First-principles data

Within r²SCAN on r²SCAN+rVV10 geometries, a surface O atom (bonded to Si, and to W of the adsorbate; 0.1 Å above the adsorbate-free surface's top heavy atom) beside the adsorbed product of the step O-WF5* + AlMe3 → O-WMeF4* + AlMe2F (earlier: WF6 binds at O-H and loses F as HF) on α-cristobalite SiO₂(101) with 4.9 Q³ silanols/nm² (coverage = 0.61/nm2) (remark: the product may have lower forms) is found to have a Bader charge of O (ground state) of -1.27 e and a Bader charge of O (with the core hole, counting its charge) of -0.78 e.
Within r²SCAN+rVV10, m-phase Hf₀.₇₅Zr₀.₂₅O₂ (P21/c) with a silicon content of 3.12% of all cations (fully relaxed, single Hf₂₃Zr₈SiO₆₄ SQS) is found to have a mean static permittivity (at fixed strain) of 17.7, a lowest principal static permittivity (at fixed strain) of 14.9, a middle principal static permittivity (at fixed strain) of 18.1 and a highest principal static permittivity (at fixed strain) of 20.2.